Calculations on MnFe3Ga (#11) with r2SCAN yield a modulus of rigidity of 57 GPa and a modulus of elasticity of 149 GPa. With r2SCAN+rVV10, we obtain for InMoS2 (#166) a modulus of rigidity of 25.1 GPa and a modulus of elasticity of 64.5 GPa. With r2SCAN, we obtain for Li3MgHf8Zr4N16 (#42) a modulus of rigidity of 162 GPa and a modulus of elasticity of 392 GPa. With r2SCAN+rVV10, we obtain for NaHTe (#11) a modulus of rigidity of 8 GPa and a modulus of elasticity of 21 GPa. With r2SCAN, we obtain for orthorhombic calcium metatantalate a modulus of rigidity of 85 GPa and a modulus of elasticity of 213 GPa. With r2SCAN+rVV10, we obtain for CuNOF4 (C2/m) a modulus of rigidity of 22 GPa and a modulus of elasticity of 56 GPa. Calculations on Li3ScMo2Ir6 (#164) with r2SCAN+rVV10 yield a modulus of rigidity of 98 GPa and a modulus of elasticity of 256 GPa. With r2SCAN, we obtain for Sm5Mg14Bi5 (#123) a modulus of rigidity of 25 GPa and a modulus of elasticity of 63 GPa. Calculations on HfTaCP (P63mc) with r2SCAN yield a modulus of rigidity of 152 GPa and a modulus of elasticity of 372 GPa. With r2SCAN+rVV10, we obtain for NaYSnTe3 (#44) a modulus of rigidity of 22.1 GPa and a modulus of elasticity of 55.5 GPa. With r2SCAN, we obtain for CuGaTi2O6 (C2/m) a modulus of rigidity of 33 GPa and a modulus of elasticity of 84 GPa. With r2SCAN+rVV10, we obtain for Nd(OH)2F (#11) a modulus of rigidity of 31 GPa and a modulus of elasticity of 81 GPa. Calculations on YInO2F2 (#4) with r2SCAN yield a modulus of rigidity of 37 GPa and a modulus of elasticity of 92 GPa. With r2SCAN, we obtain for BiSb3 (#166) a modulus of rigidity of 19 GPa and a modulus of elasticity of 48 GPa. With r2SCAN, we obtain for Ti2ON (#166) a modulus of rigidity of 138 GPa and a modulus of elasticity of 350 GPa. Calculations on fluorite zirconium oxide with r2SCAN+rVV10 yield a modulus of rigidity of 117 GPa and a modulus of elasticity of 306 GPa. Measurements on ZrO2 (Fm-3m) find a Young's modulus of 200 GPa (cubic, ceramic, 293 K). Measurements on ZrO2 (monoclinic, P21/c) find a shear modulus of 96 GPa (polycrystal, 298 K).